{"compound": "high-pressure clinoenstatite (MgSiO3)", "system": "H substitutional on O (H_O) (4-fold site), site fraction 1/24", "method": "DFT-HSE06", "remark": "doubtful: a label or description may not fit the structure that was computed", "⟨dNN⟩ at the dopant site [Å]": 1.916}
{"compound": "As2S5", "space_group": "C2/c", "system": "I substituting for S (site 2 of 3), 1 in 20", "method": "r2SCAN+D3(BJ)", "⟨dNN⟩ at the dopant site [Å]": 2.545, "relative variation of the volume per atom [%]": 6.144}
{"compound": "ZnSiO3", "space_group": "Ibam", "system": "S substituting for O (site 1 of 3), 1 in 24", "method": "DFT-r2SCAN", "⟨dNN⟩ at the dopant site [Å]": 2.109, "relative variation of the volume per atom [%]": -5.794}
{"compound": "Cs2VF4", "space_group": "I4/mmm, #139", "system": "O substitutional on F (O_F) (next to 1 V), site fraction 1/20", "method": "DFT-r2SCAN", "remark": "not the ground state; doubtful: the run may have ended in a false, metastable or unconverged electronic or spin state", "⟨dNN⟩ at the dopant site [Å]": 1.777}
{"compound": "AgTeF6", "space_group": "P-31c", "system": "Cl substituting for F, 1 in 24", "method": "DFT-PBEsol", "remark": "doubtful: a label or description may not fit the structure that was computed", "⟨dNN⟩ at the dopant site [Å]": 2.388}
{"compound": "Cs2CuAuCl6", "space_group": "I4/mmm, #139", "system": "O substitutional on Cl (O_Cl) (next to 1 Au), site fraction 1/18", "method": "DFT-r2SCAN", "⟨dNN⟩ at the dopant site [Å]": 1.834, "relative variation of the volume per atom [%]": 1.005}
{"compound": "In4SiS4", "space_group": "Cc, #9", "system": "I substitutional on S (I_S) (site 3 of 4), site fraction 1/16", "method": "DFT-PBEsol", "⟨dNN⟩ at the dopant site [Å]": 2.574, "relative variation of the volume per atom [%]": 2.349}
{"compound": "VO3", "space_group": "C2/m", "system": "P substituting for O (site 3 of 6), 8.33% P", "method": "r2SCAN+D3(BJ)", "⟨dNN⟩ at the dopant site [Å]": 1.521, "relative variation of the volume per atom [%]": -12.58}
{"compound": "FeC6N6H8O2", "space_group": "C2/m", "system": "S substituting for O, 1 in 4", "method": "rVV10", "⟨dNN⟩ at the dopant site [Å]": 1.352, "relative variation of the volume per atom [%]": 4.282}
{"compound": "CuBC4N4", "space_group": "P-43m", "system": "Br substituting for N, 1 in 16", "method": "DFT-HSE06", "⟨dNN⟩ at the dopant site [Å]": 1.838, "relative variation of the volume per atom [%]": 2.076}
{"compound": "Ba4Ti3O10", "space_group": "Fmm2, #42", "system": "P substitutional on O (P_O) (site 2 of 4), site fraction 1/20", "method": "DFT-r2SCAN", "⟨dNN⟩ at the dopant site [Å]": 3.224, "relative variation of the volume per atom [%]": 13.96}
{"compound": "LiSeAsS", "space_group": "Cm, #8", "system": "Si substitutional on As (Si_As), site fraction 1/8", "method": "DFT-PBEsol", "remark": "doubtful: the cell's symmetry or starting geometry may have kept it from a lower structure", "⟨dNN⟩ at the dopant site [Å]": 2.109}
{"compound": "RbK2SbBr6", "space_group": "R3, #146", "system": "Te substitutional on Br (Te_Br) (site 2 of 2), site fraction 1/18", "method": "DFT-PBEsol", "⟨dNN⟩ at the dopant site [Å]": 2.836, "relative variation of the volume per atom [%]": -2.948}
{"compound": "Ag2TeSe4", "space_group": "Pbam", "system": "As substituting for Se (2-fold site), 1 in 16", "method": "DFT-r2SCAN", "⟨dNN⟩ at the dopant site [Å]": 2.278}
{"compound": "HfCrN", "space_group": "P4/nmm, #129", "system": "Ni substitutional on Cr (Ni_Cr), site fraction 1/8", "method": "DFT-r2SCAN", "remark": "doubtful", "⟨dNN⟩ at the dopant site [Å]": 2.020}
{"compound": "Rb2PtC4N4", "space_group": "Imma, #74", "system": "As substitutional on N (As_N) (2-fold site), site fraction 1/16", "method": "DFT-PBEsol", "⟨dNN⟩ at the dopant site [Å]": 1.682, "relative variation of the volume per atom [%]": 10.49}
{"compound": "InSiTe3", "space_group": "P-31m, #162", "system": "Rh substitutional on Te (Rh_Te), 5.56% Rh doping", "method": "r2SCAN+D3(BJ)", "⟨dNN⟩ at the dopant site [Å]": 2.273, "relative variation of the volume per atom [%]": -4.025}